{"compound": "barium yttrium cobalt phosphide (BaYCo4P4)", "space_group": "No. 123", "method": "PET-OMat-S (machine-learned potential)", "single-crystal elastic constant C44 [GPa]": 63.22, "Poisson's ratio from the Hill-averaged bulk and shear moduli": 0.253, "polycrystalline longitudinal sound velocity [km s⁻¹]": 5.352, "isotropic aggregate VS [km s⁻¹]": 3.076, "Debye temperature from elastic constants [K]": 404.0}
{"compound": "Zr2Zn3 intermetallic", "space_group": "No. 127", "method": "MACE-MPA-0 (machine-learned potential)", "remark": "doubtful: the cell is unstable against strain in DFT", "single-crystal elastic constant C44 [GPa]": 71.51, "Poisson's ratio from the Hill-averaged bulk and shear moduli": 0.301, "polycrystalline longitudinal sound velocity [km s⁻¹]": 4.667, "isotropic aggregate VS [km s⁻¹]": 2.488, "Debye temperature from elastic constants [K]": 314.9}
{"compound": "NiAu2", "space_group": "I4/mmm", "method": "MACE-MPA-0 (machine-learned potential)", "single-crystal elastic constant C44 [GPa]": 53.39, "Poisson's ratio from the Hill-averaged bulk and shear moduli": 0.388, "polycrystalline longitudinal sound velocity [km s⁻¹]": 3.433, "isotropic aggregate VS [km s⁻¹]": 1.468, "Debye temperature from elastic constants [K]": 197.3}
{"compound": "LaRhNiSnSb", "space_group": "No. 129", "method": "SevenNet-l3i5 (machine-learned potential)", "single-crystal elastic constant C44 [GPa]": 33.95, "Poisson's ratio from the Hill-averaged bulk and shear moduli": 0.375, "polycrystalline longitudinal sound velocity [km s⁻¹]": 4.147, "isotropic aggregate VS [km s⁻¹]": 1.853, "Debye temperature from elastic constants [K]": 225.4}
{"compound": "AlGaPbBr6", "space_group": "R3", "method": "DFT (LDA)", "single-crystal elastic constant C44 [GPa]": 7.99, "highest Γ-point phonon frequency of the simulation cell [1/cm]": 400.4, "Poisson's ratio from the Hill-averaged bulk and shear moduli": 0.330}
{"compound": "Ta5Mo2", "space_group": "R-3m", "method": "EAM (force field)", "single-crystal elastic constant C44 [GPa]": 72.27, "Poisson's ratio from the Hill-averaged bulk and shear moduli": 0.329}
{"compound": "TiCo3Al2 intermetallic", "space_group": "No. 123", "method": "MACE-MPA-0 (machine-learned potential)", "single-crystal elastic constant C44 [GPa]": 113.8, "Poisson's ratio from the Hill-averaged bulk and shear moduli": 0.284, "polycrystalline longitudinal sound velocity [km s⁻¹]": 6.760, "isotropic aggregate VS [km s⁻¹]": 3.714, "Debye temperature from elastic constants [K]": 535.9}
{"compound": "TiTa2Mo3 intermetallic", "space_group": "No. 123", "method": "PET-OMat-S (machine-learned potential)", "single-crystal elastic constant C44 [GPa]": 12.29, "Poisson's ratio from the Hill-averaged bulk and shear moduli": 0.430, "polycrystalline longitudinal sound velocity [km s⁻¹]": 4.501, "isotropic aggregate VS [km s⁻¹]": 1.579, "Debye temperature from elastic constants [K]": 209.8}
{"compound": "La3Fe2B2N3", "space_group": "I4/mmm", "method": "PET-OMat-S (machine-learned potential)", "single-crystal elastic constant C44 [GPa]": 61.35, "Poisson's ratio from the Hill-averaged bulk and shear moduli": 0.289}
{"compound": "RbK2I3", "space_group": "P-3m1", "method": "PET-MAD-S 1.6 (machine-learned potential)", "single-crystal elastic constant C44 [GPa]": 10.40, "Poisson's ratio from the Hill-averaged bulk and shear moduli": 0.250, "polycrystalline longitudinal sound velocity [km s⁻¹]": 2.494, "isotropic aggregate VS [km s⁻¹]": 1.439, "Debye temperature from elastic constants [K]": 132.5}
{"compound": "copper germanide (Cu4Ge)", "space_group": "No. 87", "method": "PET-OMAD-S (machine-learned potential)", "single-crystal elastic constant C44 [GPa]": 55.38, "Poisson's ratio from the Hill-averaged bulk and shear moduli": 0.370, "polycrystalline longitudinal sound velocity [km s⁻¹]": 4.473, "isotropic aggregate VS [km s⁻¹]": 2.033, "Debye temperature from elastic constants [K]": 297.8}
{"compound": "Ta2W2Mo intermetallic", "space_group": "No. 166", "method": "EAM (force field)", "single-crystal elastic constant C44 [GPa]": 104.3, "Poisson's ratio from the Hill-averaged bulk and shear moduli": 0.308, "polycrystalline longitudinal sound velocity [km s⁻¹]": 4.889, "isotropic aggregate VS [km s⁻¹]": 2.574, "Debye temperature from elastic constants [K]": 336.2}